| Crystal | Symmetry | Case | measured | Functional | Remark | Result |
|---|---|---|---|---|---|---|
| strontium magnesium oxide SrMg2O3 | Immm | gold interstitial | - | r2SCAN, against HSE06's band edges | - | defect's donor level, below the conduction-band bottom 1.34 eV; defect's acceptor level, above the valence-band top 3.64 eV; defect's deepest level, from the nearer band edge 1.34 eV |
| strontium tungsten oxide SrWO4 | P4/nbm | - | - | r2SCAN meta-GGA | - | net magnetic moment 0.00 μB/atom |
| delta-TaN (100) | - | - | TaN (phase not stated): work function 4.3 eV (film, approximate, gate metal) | r2SCAN+rVV10 | - | work function 2.95 eV |
| ruthenium hafnium silicide Ru2HfSi | Fm-3m | - | - | r2SCAN meta-GGA | - | volume 14.5 Å³/atom |
| Bi2AsS2 (20-1) | C2/m | - | - | HSE06, as a correction to r2SCAN+rVV10 | - | ionisation energy by HSE06 4.25 eV; electron affinity by HSE06 3.64 eV |
| iridium silicide Ir2Si | Pnma | (010) surface | - | GGA-PBEsol | - | work function 5.20 eV |
| Ti6Cr7 intermetallic | R-3m | - | - | r2SCAN meta-GGA | the magnetic order is undecided | net magnetic moment 0.02 μB/atom |
| bismuth tantalum oxide Bi7Ta3O18 | P1 | - | - | HSE06 hybrid DFT | - | net magnetic moment 0.00 μB/atom |
| Ba3Au3Zn2 | Cmcm | - | - | r2SCAN meta-GGA | - | volume 28.6 Å³/atom |
| Bi4GeS7 | C2/m | - | - | HSE06 hybrid DFT | - | calculated band gap 1.11 eV |
| vanadium gallium carbide V5Ga2C3 | R-3m | - | - | GGA-PBEsol | - | volume 11.0 Å³/atom |
| Ti2Zn2Al intermetallic | I4/mmm | - | - | r2SCAN meta-GGA | - | largest atomic moment 0.54 μB; magnetisation 0.00 T; size of the spin polarisation at Fermi level 0.00 %; lead of parallel spins over the best other order -6 meV per magnetic atom |
| iron aluminum silicide Fe3Al2Si4 | Cmcm | (043) surface, nonmagnetic calculation | - | r2SCAN meta-GGA | - | surface energy 2.11 J/m2 |
| gallium aluminum oxide Ga2Al4O9 | P-3c1 | silver interstitial | - | r2SCAN, against HSE06's band edges | - | defect's donor level, below the conduction-band bottom 1.10 eV; defect's acceptor level, above the valence-band top 5.74 eV; defect's deepest level, from the nearer band edge 1.98 eV |
| ordered Zr0.75Ti0.25O2 | Fmm2 | - | - | r2SCAN meta-GGA | - | formation energy -3.62 eV/atom |
| CeNi2As2 | I4/mmm | - | - | r2SCAN meta-GGA | - | formation energy -0.86 eV/atom |
| copper aluminum tin sulfide CuAlSnS4 | P4122 | - | - | r2SCAN meta-GGA | - | formation energy -0.78 eV/atom |
| ilmenite-type MnGeO3 (0001) | R-3 | - | - | r2SCAN+U | - | adsorption energy of H on an anion 1.32 eV |
| Ho2Al3 intermetallic | Fdd2 | - | - | r2SCAN meta-GGA | - | formation energy -0.49 eV/atom |
| hafnium tantalum nitride HfTaN | P4/nmm | carbon interstitial | - | GGA-PBEsol | - | binding energy of one added C atom 0.35 eV; volume that one added C atom takes up 5.1 Å³; change of the cell's net moment with one C atom added 0.00 μB |
| tantalum manganese boride Ta44MnB90 | C2/m | - | - | GGA-PBEsol | - | density 12.27 g/cm³; energy above competing phases 37 meV/atom; states at Fermi level 0.31 per eV per atom |
| Mn5Co6Al | Cmmm | - | - | r2SCAN meta-GGA | 30% if the elements aren't told apart | share of the equilibrium shape on its main form of face 21 % |
| Zn2Si2As3P | C2 | - | - | r2SCAN meta-GGA | - | density 4.42 g/cm³; energy above competing phases 4 meV/atom; cohesive energy 3.34 eV/atom |
| gadolinium vanadium oxide GdV2O4 | Imma | - | - | HSE06 hybrid DFT | - | calculated band gap 1.27 eV |